- tetragonal Ga5ScN6 (#115), in the unit cell of ScAl5N6: TASK calculated direct gap Eg,dir 3.388 eV
- trigonal Sn2S2SeTe (#156): r2SCAN+D3(BJ) lattice constant a 3.802 Å, c-axis lattice parameter 12.43 Å, mass density 5.419 g/cm3, average nearest-neighbor distance 2.676 Å, shortest bond length from Sn to its first coordination sphere 2.613 Å, maximum first-shell bond length around tin 2.895 Å
- SrCaO2 (I41/amd), +3% uniaxial strain along [110], other dimensions held: HSE06 hybrid DFT calculated bandgap energy 4.95 eV
- trigonal ZnLiNaSe2 (#156): DFT (PBEsol) lowest q = 0 optical phonon frequency ν_opt (minus sign if imaginary) 76.09 cm^-1
- rhombohedral Sc2TeS (#160): r2SCAN+SOC (remark: doubtful: the average over energy may be far from the value at the Fermi level itself, and can even change the other way) DOS near EF (about ±0.2 eV) 0.224 states/eV per atom
- V5Ag (Cmmm): HSE06 hybrid DFT DOS near EF (about ±0.2 eV) 0.629 states/eV per atom
- cubic PbRhNb (#216): SevenNet-l3i5+D3(BJ) (machine-learned potential) Hill shear modulus 9.22 GPa, VRH Young's modulus 27.07 GPa, c11 178.9 GPa, c12 115.6 GPa, c44 2.66 GPa, VRH Poisson's ratio 0.467
- trigonal GeS2 (germanium(IV) sulfide) (#152), ε_biax = +1.5% in the (0001) plane: optB88-vdW elastic strain energy 2.102 meV per atom, mean in-plane stress σ∥ (positive = tensile) 0.931 GPa
- Nb2B (R3m): DFT (PBEsol) (remark: without LO-TO splitting) highest optical phonon frequency at Γ 872 cm^-1
- cubic PdZrBa2O6 (#225): r2SCAN meta-GGA E_f -2.62 eV per atom
- tetragonal HgZnZr2Sc8 (#139): MACE-MPA-0 (machine-learned potential) Hill shear modulus 30.85 GPa, VRH Young's modulus 77.36 GPa, maximum zone-centre vibrational frequency of the computational cell 195.8 cm^-1, formation energy referenced to the P4/mmm phases of Sc4ZrZn and Sc4ZrHg 4.839 meV per atom, VRH Poisson's ratio 0.254, longitudinal sound speed in the polycrystalline material 4.403 km s⁻¹
- tetragonal GaIn3As4 (#115): r2SCAN meta-GGA lowest q = 0 optical phonon frequency ν_opt (minus sign if imaginary) 49.00 cm^-1
- orthorhombic TiLuNO2 (#24), in the unit cell of LaTiNO2: r2SCAN meta-GGA (remark: without LO-TO splitting) highest optical phonon frequency at Γ 782 cm^-1
- tetragonal AlAuMg2Te4 (#121): PET-OMAD-S (machine-learned potential) c44 17.88 GPa, VRH Poisson's ratio 0.357, longitudinal sound speed in the polycrystalline material 3.448 km s⁻¹, polycrystalline transverse sound velocity 1.625 km s⁻¹, θD^el 172.7 K
- monoclinic GaInSb2Se2Te4 (#6): r2SCAN+D3(BJ) lowest q = 0 optical phonon frequency ν_opt (minus sign if imaginary) 20.08 cm^-1
- tetragonal ScCu3 (#139): r2SCAN meta-GGA volume per atom 13.9 Å3/atom
- rhombohedral Zn5S2Se2Te (#160): AM05 electron effective mass 0.11 m₀
- trigonal Ga6Se5S (#156), +1.6% strain applied along the [1-100] axis: HSE06+D3(BJ) calculated direct gap Eg,dir 1.685 eV, elastic strain energy 1.816 meV per atom, axial stress under uniaxial loading (tensile positive) 1.563 GPa
- orthorhombic Ga3InSb2As2 (#38): r2SCAN meta-GGA lowest q = 0 optical phonon frequency ν_opt (minus sign if imaginary) 38.39 cm^-1
- Hf4S5Se3 (Pm): optB88-vdW (remark: doubtful: it includes the strain energy of another functional's geometry) E_f -1.72 eV per atom
- trigonal Zn2Mg2SSe3 (#156): PET-OMAD-S (machine-learned potential) lowest q = 0 optical phonon frequency ν_opt (minus sign if imaginary) 34.65 cm^-1
- rhombohedral AlIn4PAs4 (#160): r2SCAN+rVV10 volume per atom 26.5 Å3/atom
- orthorhombic Al2GaN3 (#44), at a pressure of 5 GPa: PET-OMat-S (machine-learned potential) volume per atom 10.7 Å3/atom
- rhombohedral RuNb2Ti2 (#166): HISS c33 259.6 GPa, c44 60.45 GPa, maximum zone-centre vibrational frequency of the computational cell 277.9 cm^-1, VRH Poisson's ratio 0.374, longitudinal sound speed in the polycrystalline material 5.554 km s⁻¹, polycrystalline transverse sound velocity 2.495 km s⁻¹